With DFT (r2SCAN), we obtain for a (1 0 0)-oriented ScZr2Au6 surface in #12 (8.6 Å thin film) an average nearest-neighbor distance of 2.754 Å, a film thickness (nucleus to nucleus) of 7.844 Å and a separation of the closest pair of atoms of 2.711 Å.
With DFT (r2SCAN), we obtain for a (1 0 1)-oriented Rh2AgSn2 surface in #127 (11.4 Å thin film) an average nearest-neighbor distance of 2.664 Å, a film thickness (nucleus to nucleus) of 10.83 Å and a separation of the closest pair of atoms of 2.550 Å.
With DFT (PBEsol), we obtain for the (10-10) facet of LISe (LiInSe2) in #166 (6.7 Å thin film) an average nearest-neighbor distance of 2.551 Å, a film thickness (nucleus to nucleus) of 10.22 Å and a separation of the closest pair of atoms of 2.474 Å.
Calculations on the (100) surface of K3NiO2 in P42/mnm (12.0 Å film) with DFT (r2SCAN) yield an average nearest-neighbor distance of 2.146 Å, a film thickness (nucleus to nucleus) of 10.06 Å and a separation of the closest pair of atoms of 1.707 Å.
Calculations on a (0 1 0)-oriented Ti4Mo3 surface in #8 (6.3 Å thin film) with DFT (r2SCAN) yield an average nearest-neighbor distance of 2.551 Å, a film thickness (nucleus to nucleus) of 4.722 Å and a separation of the closest pair of atoms of 2.447 Å.
With DFT (r2SCAN), we obtain for a (10-10)-oriented Mg3Sc3Pd2Au surface in #189 (12.4 Å thin film) an average nearest-neighbor distance of 2.710 Å, a film thickness (nucleus to nucleus) of 10.82 Å and a separation of the closest pair of atoms of 2.634 Å.
Calculations on a (1 0 0)-oriented MnCo surface in #51 (5.8 Å thin film) with DFT (PBEsol) (remark: doubtful) yield an average nearest-neighbor distance of 2.375 Å, a film thickness (nucleus to nucleus) of 3.878 Å and a separation of the closest pair of atoms of 2.360 Å.
With DFT (PBEsol), we obtain for a (1 1 0)-oriented Mg3ZrAu2 surface in #26 (12.1 Å thin film) an average nearest-neighbor distance of 2.751 Å, a film thickness (nucleus to nucleus) of 11.38 Å and a separation of the closest pair of atoms of 2.576 Å.
With DFT (r2SCAN), we obtain for the (010) surface of HfNb2MoC4 in C2/m (6.3 Å film) an average nearest-neighbor distance of 2.085 Å, a film thickness (nucleus to nucleus) of 4.735 Å and a separation of the closest pair of atoms of 2.016 Å.
Calculations on a 2D sheet of 3R-Lu2CCl2 (1-layer) with HSE06+D3 yield an average nearest-neighbor distance of 2.554 Å, a thickness excluding van der Waals radii of 6.051 Å and a lattice parameter a of 3.606 Å.
With DFT (PBEsol), we obtain for a thin film exposing the (001) face of Mg4PdBi (thickness t ≈ 10 Å (ordered-cell indices), In substitution at the outermost Mg sites) an average nearest-neighbor distance of 2.690 Å, a thickness excluding van der Waals radii of 8.990 Å and a dNN between a substituted site and the rest of the film of 2.663 Å.
Calculations on a (110) film of Zr4NS (about 8 Å thick ({100} on the underlying tetragonal axes), with O for the outermost S) with DFT (PBEsol) yield an average nearest-neighbor distance of 2.201 Å, a thickness excluding van der Waals radii of 6.974 Å and a dNN between a substituted site and the rest of the film of 2.022 Å.
With DFT (PBEsol), we obtain for the (10-11) surface of Mn3Fe in P63/mmc (11.5 Å film) an average nearest-neighbor distance of 2.303 Å, a film thickness (nucleus to nucleus) of 10.60 Å and a separation of the closest pair of atoms of 2.166 Å.
Calculations on a (1 1 0)-oriented RhCu5 surface in #123 (7.3 Å thin film) with DFT (r2SCAN) yield an average nearest-neighbor distance of 2.483 Å, a film thickness (nucleus to nucleus) of 5.565 Å and a separation of the closest pair of atoms of 2.463 Å.
Calculations on the (0 1 0) facet of scandium(III) selenide (Sc2Se3) in #70 (5.4 Å thin film) with hybrid DFT (HSE06) yield an average nearest-neighbor distance of 2.598 Å, a film thickness (nucleus to nucleus) of 3.321 Å and a separation of the closest pair of atoms of 2.579 Å.
With DFT (r2SCAN), we obtain for a (11-20)-oriented Ba2NiZn surface in #160 (6.5 Å thin film) an average nearest-neighbor distance of 2.777 Å, a film thickness (nucleus to nucleus) of 4.623 Å and a separation of the closest pair of atoms of 2.331 Å.
Calculations on a (1 1 0)-oriented MnPtCuAl surface in #216 (4.2 Å thin film) with DFT (PBEsol) yield an average nearest-neighbor distance of 2.547 Å, a film thickness (nucleus to nucleus) of 2.528 Å and a separation of the closest pair of atoms of 2.530 Å.
With DFT (PBEsol), we obtain for a (110) film of In2Te (about 12 Å thick, with Tl for the outermost In) an average nearest-neighbor distance of 2.954 Å, a thickness excluding van der Waals radii of 11.12 Å and a dNN between a substituted site and the rest of the film of 3.124 Å.
With DFT (r2SCAN), we obtain for a (0 1 0)-oriented YRhGa surface in #62 (6.4 Å thin film) an average nearest-neighbor distance of 2.612 Å, a film thickness (nucleus to nucleus) of 4.208 Å and a separation of the closest pair of atoms of 2.510 Å.
With DFT (PBEsol), we obtain for a thin film exposing the (100) face of Zr2ZnIn (~11 Å thick ({110} of the parent tetragonal lattice), outermost In replaced by Sn) an average nearest-neighbor distance of 2.959 Å, a thickness excluding van der Waals radii of 8.958 Å and a dNN between a substituted site and the rest of the film of 2.990 Å.
Calculations on the (100) surface of BaMnRuP2 in I-4m2 (3.9 Å film) with DFT (PBEsol) yield an average nearest-neighbor distance of 2.437 Å, a film thickness (nucleus to nucleus) of 4.004 Å and a separation of the closest pair of atoms of 2.250 Å.
With DFT (r2SCAN), we obtain for the (0001) surface of Ti4Co3 in P63/m (10.5 Å film) an average nearest-neighbor distance of 2.344 Å, a film thickness (nucleus to nucleus) of 8.791 Å and a separation of the closest pair of atoms of 2.313 Å.
Calculations on a (1 0 0)-oriented Ag2GaAl6 surface in #12 (16.9 Å thin film) with DFT (r2SCAN) yield an average nearest-neighbor distance of 2.778 Å, a film thickness (nucleus to nucleus) of 15.37 Å and a separation of the closest pair of atoms of 2.738 Å.
Calculations on a (1 1 0)-oriented Y3CuO6 surface in #2 (5.8 Å thin film) with hybrid DFT (HSE06) yield an average nearest-neighbor distance of 2.014 Å, a film thickness (nucleus to nucleus) of 4.628 Å and a separation of the closest pair of atoms of 1.807 Å.
Calculations on a (0 1 0)-oriented ScInAlN3 surface in #15 (14.0 Å thin film) with DFT (r2SCAN) yield an average nearest-neighbor distance of 2.074 Å, a film thickness (nucleus to nucleus) of 12.62 Å and a separation of the closest pair of atoms of 1.936 Å.
With DFT (r2SCAN), we obtain for a (1 0 0)-oriented MnPdP surface in #129 (3.6 Å thin film) an average nearest-neighbor distance of 2.426 Å, a film thickness (nucleus to nucleus) of 2.309 Å and a separation of the closest pair of atoms of 2.423 Å.
With DFT (PBEsol), we obtain for a thin film exposing the (10-10) face of YRhZn (thickness t ≈ 12 Å (ordered-cell indices), Co substitution at the outermost Rh sites) an average nearest-neighbor distance of 2.615 Å, a thickness excluding van der Waals radii of 10.68 Å and a dNN between a substituted site and the rest of the film of 2.450 Å.
Calculations on a (10-10)-oriented ordered Zr0.5Ti0.5Mn2 surface in #164 (12.4 Å thin film) with DFT (PBEsol) (remark: doubtful: the cells may be in different spin or electronic states, so their differences needn't come from the stated change) yield an average nearest-neighbor distance of 2.417 Å and a separation of the closest pair of atoms of 2.133 Å.
Calculations on a (10-10)-oriented Mg2HfPt3 surface in #164 (7.9 Å thin film) with DFT (r2SCAN) yield an average nearest-neighbor distance of 2.637 Å, a film thickness (nucleus to nucleus) of 6.613 Å and a separation of the closest pair of atoms of 2.564 Å.
With DFT (r2SCAN), we obtain for the (010) surface of MgPt2Si2 in C2/m (10.3 Å film) an average nearest-neighbor distance of 2.444 Å, a film thickness (nucleus to nucleus) of 9.321 Å and a separation of the closest pair of atoms of 2.321 Å.
With DFT (r2SCAN), we obtain for a (0 0 1)-oriented Y3Co surface in #62 (9.3 Å thin film) an average nearest-neighbor distance of 2.597 Å, a film thickness (nucleus to nucleus) of 7.498 Å and a separation of the closest pair of atoms of 2.480 Å.
Calculations on a 2D sheet of ordered WSe1.5Te0.5 in #10 (2-layer slab) with r²SCAN+D3(BJ) yield an average nearest-neighbor distance of 2.559 Å, a thickness excluding van der Waals radii of 10.24 Å and an average interlayer spacing of 6.565 Å.